According to SCAN, Ti$_{4}$FeRu$_{3}$Al$_{8}$ (P$\bar{4}$3m) (remark: doubtful: it includes the strain energy of another functional's geometry) has an E$_{mix}$ (ref. TiRuAl$_{2}$ and TiFeAl$_{2}$, both F$\bar{4}$3m) of 0.592 meV/atom.